DFT results

| compound | space group | case | functional | remark | result |
|---|---|---|---|---|---|
| vulcanite cupric telluride | Pmmn | r2SCAN structure, axes a < b < c | r2SCAN | without dispersion, so weakly bound layers or chains may lie too far apart; the lattice has imaginary phonons at 295 K in one or more functionals | ballistic conductance per area (across the (001) plane) 0.0585 ×10¹⁵ S/m²; ballistic conductance per area (across the (100) plane) 0.604 ×10¹⁵ S/m²; ballistic conductance per area (across the (010) plane) 0.451 ×10¹⁵ S/m²; ballistic conductance per area (across the (110) plane) 0.635 ×10¹⁵ S/m²; ballistic conductance per area (across the (101) plane) 0.553 ×10¹⁵ S/m²; ballistic conductance per area (across the (011) plane) 0.398 ×10¹⁵ S/m² |
| antiperovskite Sc3PbB | - | r2SCAN structure | r²SCAN + SOC | - | ballistic conductance per area (across the (001) plane) 0.103 ×10¹⁵ S/m²; ballistic conductance per area (across the (110) plane) 0.103 ×10¹⁵ S/m²; ballistic conductance per area (across the (111) plane) 0.105 ×10¹⁵ S/m² |
| W3CoB3 | Cmcm | r2SCAN structure, axes a < b < c | PBEsol | - | ballistic conductance per area (across the (111) plane) 0.437 ×10¹⁵ S/m² |
| gamma''-NbNi3 | I4/mmm | r2SCAN structure | PBEsol | - | ballistic conductance per area (across the (001) plane) 0.463 ×10¹⁵ S/m²; ballistic conductance per area (across the (100) plane) 0.578 ×10¹⁵ S/m²; ballistic conductance per area (across the (110) plane) 0.637 ×10¹⁵ S/m²; ballistic conductance per area (across the (101) plane) 0.559 ×10¹⁵ S/m²; ballistic conductance per area (across the (111) plane) 0.617 ×10¹⁵ S/m² |
| moncheite (platinum ditelluride) | - | r2SCAN structure | HSE06 | without dispersion, so weakly bound layers or chains may lie too far apart | ballistic conductance per area (across the (0001) plane) 0.295 ×10¹⁵ S/m²; ballistic conductance per area (across the (10-10) plane) 0.268 ×10¹⁵ S/m²; ballistic conductance per area (across the (11-20) plane) 0.270 ×10¹⁵ S/m²; ballistic conductance per area (across the (10-11) plane) 0.273 ×10¹⁵ S/m² |
| Mn5Si3-type Y5Si3 | - | r2SCAN structure | PBEsol | - | ballistic conductance per area (across the (0001) plane) 0.204 ×10¹⁵ S/m²; ballistic conductance per area (across the (10-10) plane) 0.178 ×10¹⁵ S/m²; ballistic conductance per area (across the (11-20) plane) 0.177 ×10¹⁵ S/m²; ballistic conductance per area (across the (10-11) plane) 0.202 ×10¹⁵ S/m² |
| tantalum monoboride | Cmcm | - | LAK | not checked against measurements | ballistic conductance per area (across the (001) plane) 0.554 ×10¹⁵ S/m²; ballistic conductance per area (across the (100) plane) 0.440 ×10¹⁵ S/m²; ballistic conductance per area (across the (010) plane) 0.545 ×10¹⁵ S/m²; ballistic conductance per area (across the (110) plane) 0.456 ×10¹⁵ S/m²; ballistic conductance per area (across the (101) plane) 0.482 ×10¹⁵ S/m²; ballistic conductance per area (across the (011) plane) 0.555 ×10¹⁵ S/m² |
| NbPd2 | Immm | - | LAK | not checked against measurements | ballistic conductance per area (across the (111) plane) 0.993 ×10¹⁵ S/m²; ballistic conductance per area (mean over all planes) 0.872 ×10¹⁵ S/m² |